compound	case	theory	remark	energy of formation with respect to graphite and isolated N$_2$ molecules, with the Fermi level set by the electrode [eV]
substitutional C on the N site in the TiN(001)/m-HfO$_2$(010)/TiN(001) metal–insulator–metal stack	outermost electrode layer at interface 1, site coordinated by 5 Ti, 9.4×10¹³ cm⁻²	DFT (r2SCAN)	one site in one model; not checked against measurements	2.11